DFT results

compound & space group & system & functional & remark & isotropic ⁹¹Zr HFCC [MHz] \\
\hline
monoclinic zirconium(IV) oxide & P2$_{1}$/c & Sr-for-Zr substitution adjacent to a N-for-O substitution, charge +2, spin 1/2, on the O site with 3 Zr at a mean 2.09 Å, about C1 symmetry, nucleus: Zr with 6 O at 2.07 to 2.20 Å and 1 N at 2.41 Å, 2.41 Å from the atom with the most spin & r2SCAN on HSE06 geometries & the isotropic part is numerically unsure by about 3 MHz; the isotropic part lacks core polarization; in a test radical the isotropic part was over 25% off the all-electron value & 7.79 \\
HfZrO4 & Pc & F on O's site next to Y on Hf's site, polar orthorhombic phase, Hf and Zr in alternate (001) planes, charge +1, spin 1/2, on the O site with 2 Hf and 1 Zr at a mean 2.11 Å, about C1 symmetry, nucleus: Zr with 7 O at 2.05 to 2.24 Å, 2.17 Å from the atom with the most spin & HSE06 hybrid DFT & a lower, rearranged state exists; the isotropic part is numerically unsure by about 3 MHz; the isotropic part lacks core polarization & 11.8 \\
wurtzite aluminium nitride & P6$_{3}$mc & Zr-for-Al substitution adjacent to a Zn-for-Al substitution, charge +1, spin 1/2, about Cs symmetry, nucleus: Zr with 5 N at 2.03 to 2.93 Å, part of the defect, 4.98 Å from the atom with the most spin & HSE06 hybrid DFT & the isotropic part is numerically unsure by about 3 MHz; the isotropic part lacks core polarization & -9.67 \\
α-quartz SiO2 & P3221 & Hf on Si's site next to Zr on Si's site, charge -1, spin 1/2, about C1 symmetry, nucleus: Zr with 4 O at 1.97 to 2.00 Å, part of the defect and with the most spin & r2SCAN on HSE06 geometries & hardly checked against measurements for such a metal; a lower, rearranged state exists; much of the isotropic part may be the PAW potential's error; the isotropic part is numerically unsure by about 3 MHz; the orbital term is left out, and may be large; the isotropic part lacks core polarization; in a test radical the isotropic part was over 25% off the all-electron value & -221 \\